the gas-phase reaction SiH3(nBu) → SiH2 + butane was studied in transition-state theory on CCSD(T)//PBE0-D3(BJ) (remark: not checked against measurements), where its log10 of the high-pressure rate constant in s⁻¹ (200 °C) equals -18.4, its log10 of the high-pressure rate constant in s⁻¹ (300 °C) equals -12.8 and its log10 of the high-pressure rate constant in s⁻¹ (400 °C) equals -8.8.

HCOOH* → HCOO* + H* on ethylbenzene-precovered Mo(110) (1.7 molecules/nm²) (1.75 nm² cell, PhEt: ethylbenzene) was studied in harmonic transition-state theory on rev-vdW-DF2 (remark: this method missed its lab check on clean surfaces' barriers; the search may have missed a lower arrangement of the layer), where its log10 of the forward rate constant in s⁻¹ (200 °C) equals 8.8, its log10 of the forward rate constant in s⁻¹ (300 °C) equals 9.5, its log10 of the forward rate constant in s⁻¹ (400 °C) equals 10.1 and its log10 of the backward rate constant in s⁻¹ (300 °C, per site at unit coverages) equals -2.2.

Within r2SCAN ΔSCF on HSE06+D3(BJ) geometries, an O atom (bonded to 2 Al at 1.69 to 1.72 Å with an angle of 117°; 1.7 Å into the amorphous Al2O3 from the interface) in a stack of amorphous Al2O3 on single-layer WSe2 (remark: atoms' shifts narrowly missed their lab check; one small model of the interface) is found to have a core-level O 1s binding-energy shift (relative to the mean line inside the amorphous Al2O3) of -1.79 eV.

Within DFT (PBEsol), a 6-atom Pd cluster on monolayer h-BN (unreacted with the surface) (remark: the same calculation in r2SCAN+rVV10 missed its lab check; the program warned about an electronic state; the flat form may be barely stable, or a saddle) is found to have an energy of the heaped or upright form less the flat-lying form of -1.94 eV.

Within PW6B95-D3(BJ)//ωB97X-D3(BJ), the pre-abstraction complex for AlH(CH3)2 + NH2 → AlH(CH2)(CH3) + NH3 (gas phase) (multiplicity: doublet) (remark: not checked against measurements) is found to have an enthalpy at 298 K relative to the separated reactants of -138.4 kJ/mol.

gaseous RhI(CO)3 (name: tricarbonyliodorhodium) was studied in ωB97X-D3(BJ), where its Hirshfeld charge on the Rh atom equals 0.16 e, its Hirshfeld charge on the I atom equals -0.24 e, its least positive Hirshfeld charge on one carbonyl ligand equals -0.01 e and its most positive Hirshfeld charge on one carbonyl ligand equals 0.05 e.

V_Si–B_Ge in zincblende SiGe (an ordered alloy, charge 0, spin 1/2, about Cs symmetry, nucleus: Si with 4 Ge at 2.40 to 2.41 Å, 6.06 Å from the atom with the most spin) was studied in r2SCAN on HSE06 geometries (remark: the isotropic part lacks core polarization), where its isotropic ²⁹Si hyperfine coupling a equals -13.9 MHz and its axial ²⁹Si hyperfine coupling b (A∥ = a + 2b) equals -1.76 MHz.

An O atom (bonded to 1 In, 1 Ga and 1 Zn at 1.80 to 2.13 Å) in amorphous In-Ga-Zn-O (In:Ga:Zn = 2:2:1) (quenched, defect-free, sample ID 6) was studied in LAK on r2SCAN geometries (remark: such values missed their lab check; a learned potential made the glass), where its quadrupole coupling C_Q of ¹⁷O equals 4.64 MHz.